Calculated properties

Within r2SCAN, the ilmenite-type SnMgO3 (0001) surface [R-3] is found to have an electron affinity at the semilocal level of 2.69 eV and an ionization potential (semilocal DFT) of 6.22 eV.
The (010) surface of Ca3PbS4 [Pmmm] was studied in r2SCAN+rVV10 (remark: from the mean of two faces 0.5 eV apart), where its electron affinity at the semilocal level equals 2.26 eV and its ionization potential (semilocal DFT) equals 4.35 eV.
the PtAsS (100) surface [Pbcn] was studied in r2SCAN+rVV10, where its electron affinity at the semilocal level equals 4.45 eV and its ionization potential (semilocal DFT) equals 5.81 eV.
Within r2SCAN+rVV10, the B6P (10-11) surface [R-3m] (remark: about 0.6 eV less on a face of like energy) is found to have an electron affinity at the semilocal level of 4.18 eV and an ionization potential (semilocal DFT) of 6.83 eV.
The (010) surface of Na2ZnSiO4 [Pc] was studied in r2SCAN, where its electron affinity at the semilocal level equals 2.00 eV and its ionization potential (semilocal DFT) equals 5.88 eV.
Within r2SCAN+rVV10, the (010) surface of BaO3 [Aea2] (remark: about 0.9 eV less on a face of like energy) is found to have an electron affinity at the semilocal level of 1.82 eV and an ionization potential (semilocal DFT) of 4.86 eV.
Within r2SCAN+rVV10, the GaSc3O6 (21-34) surface [R-3] is found to have an electron affinity at the semilocal level of 1.42 eV and an ionization potential (semilocal DFT) of 6.39 eV.
the ordered Hg0.5Cd0.5O (11-1) surface [C2/m] was studied in r2SCAN+rVV10, where its electron affinity at the semilocal level equals 4.28 eV and its ionization potential (semilocal DFT) equals 5.39 eV.
Within r2SCAN+rVV10, the HfMgO3 (11-20) surface [R3c] (remark: about 0.4 eV less on a face of like energy) is found to have an electron affinity at the semilocal level of 1.80 eV and an ionization potential (semilocal DFT) of 7.70 eV.
the TaIrO4 (100) surface [I41md] was studied in r2SCAN+rVV10, where its electron affinity at the semilocal level equals 4.41 eV and its ionization potential (semilocal DFT) equals 5.81 eV.
the 6H-Ta2Ba4O9 (0001) surface [P63/m] was studied in r2SCAN, where its electron affinity at the semilocal level equals -1.05 eV and its ionization potential (semilocal DFT) equals 3.58 eV.
the AlScCO (10-10) surface [P63mc] was studied in r2SCAN+rVV10, where its electron affinity at the semilocal level equals 2.68 eV and its ionization potential (semilocal DFT) equals 4.17 eV.
the HgBiO3 (0001) surface [R3] was studied in r2SCAN+rVV10 (remark: about 0.9 eV less on a face of like energy), where its electron affinity at the semilocal level equals 4.99 eV and its ionization potential (semilocal DFT) equals 6.02 eV.
the Zr4Sr3RaO12 (100) surface [I4mm] was studied in r2SCAN+rVV10 (remark: from the mean of two faces 1.4 eV apart; the crystal distorts in a learned potential), where its electron affinity at the semilocal level equals 1.06 eV and its ionization potential (semilocal DFT) equals 4.89 eV.
Within r2SCAN, the (110) surface of TlLa3O6 [Cmc21] is found to have an electron affinity at the semilocal level of 2.92 eV and an ionization potential (semilocal DFT) of 5.24 eV.
Within r2SCAN+rVV10, the InBiSe (001) surface [Pnma] is found to have an electron affinity at the semilocal level of 4.54 eV and an ionization potential (semilocal DFT) of 5.38 eV.